Computed values

[r2SCAN meta-GGA] Cu₂NiPd in R-3m, (10-10)-oriented surface, 4.5 Å thick (remark: doubtful): work function φ = 4.77 eV
[r2SCAN meta-GGA] CuRh₃ in I4/mmm, (100)-oriented surface, 3.7 Å thick: work function φ = 5.07 eV